DFT results

We ran r2SCAN+U on ZnGaCrO4 [Imma] and found that its second-order elastic constant C11 is 328 GPa, its second-order elastic constant C12 is 112 GPa, its second-order elastic constant C13 is 160 GPa, its second-order elastic constant C22 is 308 GPa, its second-order elastic constant C23 is 159 GPa and its second-order elastic constant C33 is 284 GPa.
We ran r²SCAN on Zr₃NiAu₂Zn₃ [P-62m, hexagonal] and found that its interband contribution to ε_2 at 0.5 eV is 52, its interband contribution to ε_2 at 0.75 eV is 43, its interband contribution to ε_2 at 1 eV is 29, its interband contribution to ε_2 at 1.25 eV is 31, its interband contribution to ε_2 at 1.5 eV is 31 and its interband contribution to ε_2 at 2 eV is 24.